tetragonal MoSi2 [I4/mmm], Bi impurity, rich limits set by the pure elements or spontaneous vacancies, ignoring other compounds / RPBE on r2SCAN geometries (remark: the same calculation in r2SCAN missed its lab check; may not be converged with the cell's size; this route is in doubt) / equilibrium activation energy of diffusion by Si vacancies, from its most stable site (Mo-rich): 1.34 eV / equilibrium activation energy of diffusion by Si vacancies, from its most stable site (Si-rich): 2.03 eV
the reaction Co(Me-amd)2* → Co(CH3NC(CH3)NCH2)(Me-amd)* + H* on Co/Si-terminated CoSi(100) precovered with 6.4 Cl per nm², 1.56 nm² cell, Me-amd: N,N'-dimethylacetamidinate / harmonic transition-state theory on rev-vdW-DF2 (remark: this method missed its lab check on clean surfaces' barriers; the barrier may be far too high, as the path may not begin at the reactant's lowest pose; the surface itself rearranges; the layer rearranges into a higher form than its reference, and a lower one may exist; the barrier may be too low, as DFT didn't follow the whole path; may be too fast, as any rise to the separated fragments isn't counted) / log10 of the forward rate constant in s⁻¹ (200 °C): 4.5 / log10 of the forward rate constant in s⁻¹ (300 °C): 6.0 / log10 of the forward rate constant in s⁻¹ (400 °C): 7.1 / log10 of the reaction probability per collision from the gas (300 °C, if the layer doesn't block it): 0.0
single molybdenum adatom at an A-type step, with its square microfacet, on Au(111) / transition-state theory on r2SCAN+rVV10 (remark: this method missed its lab check on barriers; the adatom is metastable, as it's lower once it enters or rearranges the surface) / rate per path of descending the step by a hop (25 °C): 500000 s⁻¹ / rate per path of descending the step by a hop (100 °C): 1e+07 s⁻¹ / rate per path of descending the step by a hop (250 °C): 3.3e+08 s⁻¹ / rate per path of descending the step by a hop (400 °C): 2.2e+09 s⁻¹
bare (111)-oriented aluminum surface, ordered monolayer of the alcohol C12H26O (R-OH → RO* + ½ H2, R = dodecyl), 4.15 molecules per nm², 2 per cell / r2SCAN+rVV10 on rev-vdW-DF2 geometries (remark: this kind of calculation missed its lab check; such changes were mostly too negative; a thicker slab binds a little more weakly) / change in work function on coating: -0.88 eV
hexagonal TaN [P-62m], S_i migration, at rest S takes a site of N and pushes that atom out, at the highest saddle for diffusion in three dimensions, S next to 5 Ta and 4 N, host N displaced off the lattice sites / DFT-r2SCAN / shortest S-Ta distance: 2.19 Å / shortest S-N distance: 2.31 Å / distance of S from the nearest ideal N site (a vacated one): 1.21 Å / length of S's hop: 1.41 Å
six-coordinated surface site of ScF3(100), reaction Sc* + 3 F* + SiI4(g) → Sc vacancy + ScF2I(g) + SiFI3(g) at a top Sc atom (originally bonded to 6 F), 1.62 nm² cell / r2SCAN+rVV10 (remark: this method missed its lab check on which materials etch; includes a rearrangement of the surface; the vacancy's form may be peculiar to r2SCAN+rVV10) / overall reaction energy per atom removed: 4.16 eV
SiO2(101) (α-cristobalite, 4.9 single silanols/nm²), band of the O-H stretch of weakly hydrogen-bonded OH bonded to Si (the higher in wavenumber of 2 such; 2 modes per cell) at the reacting site before the step Ru(chd)(CO)3 → Ru(chd)(CO)2* + CO (chd = 1,3-cyclohexadiene), 1.6 nm² cell / r2SCAN+rVV10 / mean length of the stretching bonds: 0.964 Å / Cartesian force constant between the bond's two atoms (along the bond): 48.9 eV/Å² / hydrogen-bond length from H to O: 2.55 Å
1T-HfS2, copper atom occupying a hafnium lattice site, with the pure elements as reservoirs / DFT-HSE06 (remark: a hybrid suits this metal reservoir poorly; not checked against measurements) / formation energy with Fermi level at valence band top (charge +1): 7.20 eV / formation energy with Fermi level at valence band top (charge -1): 7.55 eV
the reaction RhF6* → RhF5* + F* on Rh(111) precovered with 9.9 H per nm², 1.01 nm² cell / harmonic transition-state theory on RPBE//rev-vdW-DF2 (remark: any barrier to entering the layer is left out; may be too fast, as any rise to the separated fragments isn't counted) / log10 of the reaction probability per collision from the gas (300 °C, if the layer doesn't block it): 0.0
isolated Al atom adsorbed on diamond(111) capped by a full monolayer of H, one per top C atom / DFT-PBEsol (remark: the same calculation in r2SCAN+rVV10 missed its lab check on metal adatoms) / adsorption energy from the free atom (negative if bound): -0.252 eV
V2N [P-31m], Pd on N's site, the lowest of the inequivalent sites / DFT-r2SCAN (remark: not checked against measurements) / solution energy (against bulk Pd and N2): 6.98 eV
hexagonal Ge [P6_3/mmc], hexagonal-diamond structure, in tension along [10-10], other stresses relaxed / DFT-r2SCAN / transverse strain (along [-12-10], at 1% tensile strain): -0.2 % / transverse strain (along [-12-10], at 2.5% tensile strain): -0.5 % / transverse strain (along [-12-10], at 5% tensile strain): -1.0 % / transverse strain (along [-12-10], at 7.5% tensile strain): -1.3 % / transverse strain (along [-12-10], at 10% tensile strain): -1.7 % / transverse strain (along [-12-10], at 12.5% tensile strain): -2.0 %
bare InN(10-10) surface, reaction C3H8(g) → CH(CH3)2* + H* (dissociative adsorption; CH(CH3)2 goes to the In atom and H to the N atom) at two top atoms that face each other across a trough (bare In and bare N), 1.61 nm² cell / rev-vdW-DF2//r2SCAN+rVV10 (remark: r2SCAN+rVV10 missed its lab check on barriers) / activation barrier (from the adsorbed state): 0.79 eV / transition-state energy (relative to the separated reactants): 0.42 eV / reverse barrier: 1.49 eV / overall barrier (largest rise from any state to a later one): 0.79 eV
vacant O site near the boundary between HfO2 and GaN(0001), 0.8 Å into the amorphous HfO2 from interface 1, the Ga face, (0001), of GaN against HfO2, total charge +1, reaction: H in the O vacancy → the vacancy + H on a nearby anion / DFT-r2SCAN (remark: one path at one site in one model; the products have a lower arrangement; not checked against measurements) / reverse barrier: 0.59 eV / reaction energy (final less initial state): 1.38 eV
elementary step (CH3)2NNH2* → N(CH3)2* + NH2* on Mo(110) at an Cl precoverage of 8.0 nm⁻², 1.12 nm² cell / r2SCAN+rVV10//rev-vdW-DF2 (remark: the same calculation in rev-vdW-DF2 missed its lab check on clean surfaces' barriers; the barrier may be too high, as the path starts above the reactants' lowest state; the layer rearranges into a higher form than its reference, and a lower one may exist) / energy of the transition state relative to the gas-phase reactant: 0.31 eV / energy of the transition state less that on the clean surface, both relative to the gas: 1.83 eV
4H-SiC [P6_3mc], hydrogen at an interstitial site neighboring a vacant silicon site, on the hexagonal site of Si, net spin 2 μB at charge -1 and 1 μB at charge -2, in a metastable form at charge -2 / DD-r2SCAN (remark: the spin is unsure) / mass-weighted displacement ΔQ between the charge states (-1/-2): 0.86 amu^½ Å / largest displacement of an atom between the charge states (-1/-2): 0.06 Å
hydrogen interstitial defect in a-In-W-O, In/W = 5/1, mean over sites / HISS (remark: a learned potential made the glass; not checked against measurements) / lowest single-hop barrier (charge +1, the proton moves to another O): 0.87 eV
gas-phase ion-pair formation e⁻ + AsCl2(hmds) → AsCl2⁻ + hmds⁺ (rearranged) + e⁻, hmds: bis(trimethylsilyl)amido / B2GP-PLYP-D3(BJ)//ωB97X-D3(BJ) (remark: not checked against measurements; a ground state's spin is unsure) / thermochemical threshold energy at 0 K: 7.16 eV
amorphous phase of In-Ga-Zn-O with 1:3:6 cation stoichiometry, Zn atom (bonded to 4 O; 2.86 Å from the defect) at an O vacancy (charge 0; the missing O was bonded to 4 Zn; nearest metals Zn at 1.6 Å, Zn at 1.8 Å, Zn at 1.8 Å, Zn at 2.9 Å and Zn at 3.1 Å) / DFT-r2SCAN (remark: such values missed their lab check; a learned potential made the glass) / quadrupole coupling C_Q of ⁶⁷Zn: 29.9 MHz / field-gradient asymmetry η: 0.35
cubic Mo3Al [Pm-3n], bismuth diffusion via vacancies, on Mo's site, paired with a vacancy of Mo, rich limits set by the pure elements or spontaneous vacancies, ignoring other compounds / DFT-r2SCAN (remark: this method missed its lab check; an upper bound; diffusion in real samples may be far faster) / activation energy of diffusion with equilibrium vacancies (Mo-rich): 5.44 eV / activation energy of diffusion with equilibrium vacancies (Al-rich): 5.10 eV
In-Zn-O in the amorphous phase (In:Zn at. ratio 2:1), O atom (bonded to 4 In at 2.07 to 2.40 Å), defect-free, quenched sample 5 / HSE06 on r2SCAN geometries (remark: such values missed their lab check; a learned potential made the glass) / quadrupole coupling C_Q of ¹⁷O: -3.82 MHz
cubic RuAl [Pm-3m], brittle cleavage along a (110) sheet of Al solutes occupying Ru lattice sites, 1.99 Al per nm² or 1 per 4 primitive cells of the plane, neutral cell, cut between atomic planes 2.11 Å apart, with Ru and Al outermost on both sides / DFT-r2SCAN (remark: r2SCAN probably overstates the clean faces' magnetism) / traction (at a rigid opening of 0.25 Å): 25.5 GPa / traction (at a rigid opening of 0.45 Å): 32.7 GPa / traction (at a rigid opening of 0.55 Å): 33.4 GPa / traction (at a rigid opening of 0.65 Å): 32.8 GPa / traction (at a rigid opening of 0.9 Å): 28.0 GPa / traction (at a rigid opening of 1.4 Å): 16.0 GPa
hydroxylated (-111) surface of monoclinic HfO2 with 2.3 terminal and 2.3 bridging OH groups per nm², C atom (bonded to N and 3 C; one of 2 alike) of intact adsorbed Mo(NtBu)2(NMe2)2, coverage 0.57 per nm² / r2SCAN ΔSCF on r2SCAN+rVV10 geometries (remark: not checked against measurements) / core-level C 1s binding-energy shift (relative to C bonded to N and 3 C in gaseous Mo(NtBu)2(NMe2)2): -0.05 eV / initial-state part of the C 1s shift (relative to C bonded to N and 3 C in gaseous Mo(NtBu)2(NMe2)2): 0.75 eV / final-state (screening) part of the C 1s shift (relative to C bonded to N and 3 C in gaseous Mo(NtBu)2(NMe2)2): -0.80 eV
interstitial H in a non-crystalline In-Al-Zn mixed oxide (In:Al:Zn = 3:1:2 by moles of metal), 154-atom sample no. 4, Fermi level at the conduction band minimum, against ½H2 / DFT-HSE06 (remark: a learned potential made the glass; not checked against measurements; includes a lasting rearrangement of the glass) / formation energy at the most stable site (charge -1, as a hydroxyl beside two trapped electrons): -0.04 eV